Simulation summary

- CoO₂ (cobalt(IV) oxide) (space group C2/m, #12), evaluated at temperature T = 600 K: r²SCAN+U+rVV10 lattice contribution to the thermal conductivity 61 W/(m K), lattice thermal conductivity κ_l in the absence of isotopic disorder 61 W/(m K), lattice contribution to the thermal conductivity with 100 nm grains 40 W/(m K), lattice component of thermal diffusivity 16 mm²/s, volumetric heat capacity at constant volume 3.74 MJ/(m³ K), heat-capacity-weighted mean anharmonic linewidth relative to frequency (%) 0.71
- Sr4SbNTe (space group Cmcm): r²SCAN+rVV10 one-dimensional r.m.s. amplitude of vibration of strontium atoms at 0 K 0.046 Å, one-dimensional r.m.s. amplitude of vibration of antimony atoms at 0 K 0.041 Å, one-dimensional r.m.s. amplitude of vibration of nitrogen atoms at 0 K 0.064 Å, one-dimensional r.m.s. amplitude of vibration of tellurium atoms at 0 K 0.042 Å
- orthorhombic silicon diarsenide, evaluated at temperature T = 300 K: r²SCAN+rVV10 median phonon MFP for thermal transport 87 nm, median group velocity v_g of the heat carriers 2.1 km/s, median relaxation time of heat-carrying phonons 35 ps
- MnCrSb₂O₈ (space group Cmmm, #65): r²SCAN+U vibrational Helmholtz free energy at 50 K 76 meV per atom, vibrational Helmholtz free energy at 100 K 75 meV per atom, vibrational Helmholtz free energy at 200 K 68 meV per atom, vibrational Helmholtz free energy at 298 K 56 meV per atom, vibrational Helmholtz free energy at 600 K -18 meV per atom, vibrational Helmholtz free energy at 1000 K -171 meV per atom
- Cu₂ScInO₄ (space group P3̄m1, #164): DFT-r2SCAN E_hull 19 meV per atom, E_coh per atom 5.15 eV/atom, mass per unit volume 5.52 g cm⁻³
- Al₆C₃N₂ (space group R3̄m, #166), CB electrons: r²SCAN + spin-orbit coupling (remark: The undoped crystal's own electrons and holes change the coefficient by 10 μV/K or more up to 10²⁰ per cm³ at 300 K, up to 10²⁰ at 600 K and up to 10²⁰ at 900 K, and the second set's often at heavier doping and lower temperature too. Those values hang on the gap, and on giving electrons and holes the same relaxation time. r2SCAN can close a real gap. HSE06 gives these bands a gap of 0.40 eV) Seebeck coefficient S at T = 600 K and doping concentration 1e+18 cm⁻³ -81 μV K⁻¹, Seebeck coefficient S at T = 600 K and doping concentration 1e+19 cm⁻³ -82 μV K⁻¹, Seebeck coefficient S at T = 600 K and doping concentration 1e+20 cm⁻³ -94 μV K⁻¹, Seebeck coefficient S at T = 600 K and doping concentration 1e+21 cm⁻³ -43 μV K⁻¹
- La₂Ti₃O₉ (space group P1̄, #2), CB electrons: HSE06 + spin-orbit coupling Seebeck coefficient S at T = 900 K and doping concentration 1e+18 cm⁻³ -731 μV K⁻¹, Seebeck coefficient S at T = 900 K and doping concentration 1e+19 cm⁻³ -532 μV K⁻¹, Seebeck coefficient S at T = 900 K and doping concentration 1e+20 cm⁻³ -333 μV K⁻¹, Seebeck coefficient S at T = 900 K and doping concentration 1e+21 cm⁻³ -127 μV K⁻¹
- ordered CaTe₀.₅Se₀.₅ (space group R3̄m, #166): r²SCAN+rVV10 rms displacement of Ca along c at 298 K 0.101 Å, r.m.s. amplitude of thermal vibration of Ca transverse to the c-axis at T = 298 K 0.102 Å, rms displacement of Te along c at 298 K 0.093 Å, r.m.s. amplitude of thermal vibration of Te transverse to the c-axis at T = 298 K 0.095 Å, rms displacement of Se along c at 298 K 0.095 Å, r.m.s. amplitude of thermal vibration of Se transverse to the c-axis at T = 298 K 0.094 Å
- full-Heusler Co₂FeAl: DFT-PBEsol intrinsic resistivity at 300 K 5.3 μΩ·cm
- HfH2Te (space group R3m): DFT-r2SCAN mean on-site interatomic force constant (IFC) for Hf 200 N/m, mean on-site interatomic force constant (IFC) for H 57 N/m, mean on-site interatomic force constant (IFC) for Te 164 N/m
- cubic perovskite strontium metasilicate, holes in the valence band: r²SCAN + spin-orbit coupling Seebeck coefficient S at T = 900 K and doping concentration 1e+18 cm⁻³ 828 μV K⁻¹, Seebeck coefficient S at T = 900 K and doping concentration 1e+19 cm⁻³ 630 μV K⁻¹, Seebeck coefficient S at T = 900 K and doping concentration 1e+20 cm⁻³ 432 μV K⁻¹, Seebeck coefficient S at T = 900 K and doping concentration 1e+21 cm⁻³ 237 μV K⁻¹
- CsNaTiO3 (space group Cmcm): DFT-r2SCAN mean on-site interatomic force constant (IFC) for Cs 58 N/m, mean on-site interatomic force constant (IFC) for Na 54 N/m, mean on-site interatomic force constant (IFC) for Ti 461 N/m, mean on-site interatomic force constant (IFC) for O 184 N/m